Relaxed structures from a DFT study of a free-standing (001) film of 2 cation layers cut from monoclinic (P21/c) Hf0.5Zr0.5O2; Hf and Zr in alternate planes, with 2 × (O replaced by 2 F) on each face per 27 Å² cell

They can include metastable forms, forms that only their symmetry keeps from distorting, and reference structures, such as a clean host or a free molecule. Many lattices were held, and may come from another functional. Learned potentials proposed many of the starting structures, and made any amorphous part.

A film (8 F, 2 Hf, 4 O and 2 Zr atoms), relaxed in r2SCAN+rVV10:
16
Lattice="5.1087 0 0 0 5.2076 0 0 0 20.4" pbc="T T F"
F 1.981 0.788 7.021
F 4.252 1.683 7.731
F 4.498 4.324 7.806
F 1.81 3.771 8.262
Hf 2.95 0.281 8.576
Zr 0.097 2.864 9.138
O 1.611 1.463 9.594
O 3.64 3.924 10.147
O 4.084 1.329 10.211
O 1.021 3.781 10.786
Hf 2.538 2.391 11.212
Zr 4.793 4.979 11.801
F 0.848 1.514 12.112
F 3.236 0.976 12.559
F 3.426 3.582 12.628
F 0.61 4.478 13.379

A film (8 F, 2 Hf, 4 O and 2 Zr atoms), relaxed in r2SCAN+rVV10:
16
Lattice="5.1087 0 0 0 5.2076 0 0 0 20.4" pbc="T T F"
F 1.99 0.733 7.025
F 4.263 1.625 7.73
F 4.513 4.268 7.806
F 1.825 3.71 8.259
Hf 2.963 0.221 8.575
Zr 0.112 2.804 9.137
O 1.624 1.402 9.595
O 3.654 3.864 10.146
O 4.098 1.269 10.209
O 1.037 3.724 10.783
Hf 2.552 2.332 11.211
Zr 4.81 4.922 11.798
F 0.857 1.463 12.111
F 3.243 0.908 12.554
F 3.451 3.515 12.627
F 0.631 4.428 13.375
